When the (113) face of strontium palladium antimonide (SrPd2Sb2) in P4/nmm, #129 is calculated with r2SCAN, the E_surf is 0.73 J m⁻².
When a cubic CsSnCl3(211) slab is calculated with r2SCAN+rVV10, the E_surf is 0.16 J m⁻².